crystal	space group	theory	result
Cr<sub>3</sub>GeN	#63	r²SCAN	quadrupole coupling size (N) 0.590 MHz; highest NQR line (N) 0.447 MHz
HfFe4B	P6/mmm	r²SCAN	formation energy -0.18 eV/atom
Ba<sub>3</sub>La<sub>3</sub>Ti<sub>4</sub>NbO<sub>18</sub>	#160	r²SCAN	gap slope with pressure 4.2 meV/GPa; computed gap slope with log volume -0.63 eV; computed least direct gap slope with log volume -0.59 eV; hydrostatic bulk modulus 152 GPa
C<sub>20</sub>H<sub>10</sub>O<sub>2</sub>	#15	r²SCAN + spin-orbit coupling	valence spin splitting 0.00 meV; valence spin splitting coefficient α 0.00 eV Å; conduction spin splitting 0.00 meV; conduction spin splitting coefficient α 0.00 eV Å
La<sub>2</sub>Ir<sub>4</sub>BiSb<sub>3</sub>	#115	r²SCAN	states at Fermi level with spin-orbit coupling 0.60 per eV per atom
MgSc<sub>2</sub>TaN<sub>4</sub>	#10	r²SCAN	states at the Fermi level 0.15 per eV per atom
Cs<sub>2</sub>Li<sub>2</sub>SrBr<sub>6</sub>	#12	HSE	computed least direct gap 5.51 eV; computed band gap with spin-orbit coupling 5.47 eV
C<sub>2</sub>H<sub>8</sub>Li<sub>2</sub>N<sub>10</sub>O<sub>3</sub>	#2	r²SCAN+rVV10 shifted to the HSE06 gap	onset of direct absorption at 1 per μm 5.25 eV; computed onset above band gap 0.05 eV; onset of direct absorption at 10 per μm 5.46 eV; direct absorption at 589 nm 0.00 per μm; efficiency of an ideal solar cell 0.5 μm thick by direct absorption 0.0 %